amorphous H12Si108 (a-Si:H, 10 at.% H), one HCl molecule, at the minimum-energy site of one simulation cell, centre 2.52 Å from the closest atom of the guest-free glass, closest contact H···Si = 2.49 Å by r2SCAN on r2SCAN+rVV10 geometries (remark: not checked against measurements; a learned potential made the glass; for the intact gas, which may also react with the glass) -> E_sol (vs. free gas, < 0 if bound) -0.03 eV
FSG (SiOF) with 7 at.% F (modeled as Si36F8O68), one N2 molecule, at the minimum-energy site of one simulation cell, centre 3.04 Å from the closest atom of the guest-free glass, closest contact N···F = 3.05 Å by r2SCAN on r2SCAN+rVV10 geometries (remark: not checked against measurements; the glass is a bond-switching model) -> E_sol (vs. free gas, < 0 if bound) -0.04 eV
WN (tungsten mononitride) (space group Pm-3m), Ru_W by PBEsol on r2SCAN geometries (remark: not checked against measurements) -> dissolution energy of Ru with elemental bulk Ru and W as reference states 1.45 eV
OSG network (SiCOH) of composition Si22C22O33H66 with as many CH3 groups as silicon atoms, one HCl molecule, at the minimum-energy site of one simulation cell, centre 2.17 Å from the closest atom of the guest-free glass, closest contact H···O = 1.88 Å by rev-vdW-DF2 on r2SCAN+rVV10 geometries (remark: not checked against measurements; the glass is a bond-switching model) -> E_sol (vs. free gas, < 0 if bound) -0.33 eV
hydrogenated amorphous carbon (a-C:H) with 36% H (modelled as C96H54), one triplet O2 molecule, at one cell's lowest site, centred 2.58 Å from the nearest atom of the undisturbed glass, closest contact O to H 2.51 Å by rev-vdW-DF2 on r2SCAN+rVV10 geometries (remark: not checked against measurements; the glass is a bond-switching model; the search can miss sites where the gas takes an electron or reacts) -> E_sol (vs. free gas, < 0 if bound) -0.39 eV
H-free amorphous silicon oxycarbide with 9 at.% C (Si42C10O64 model), one H2 molecule, at the minimum-energy site of one simulation cell, centre 2.94 Å from the closest atom of the guest-free glass, closest contact H···O = 2.59 Å by PBE0-D3(BJ) on r2SCAN+rVV10 geometries (remark: not checked against measurements; the glass is a bond-switching model) -> E_sol (vs. free gas, < 0 if bound) -0.15 eV
an extra Ba atom in organosilicate glass (SiCOH) with one methyl group to each Si, charge +1, Fermi level at mid-gap, mean over cells' lowest sites by PBEsol on r2SCAN geometries (remark: not checked against measurements; the glass is a bond-switching model) -> E_sol (ref. bulk Ba) -0.10 eV, insertion energy relative to an isolated Ba atom -2.22 eV
TaN (tantalum(III) nitride) (space group P-6m2), Ru_N by optB86b-vdW on r2SCAN geometries (remark: not checked against measurements; may not be converged with the cell's size) -> heat of solution of ruthenium (references: bulk Ru, N2) 10.87 eV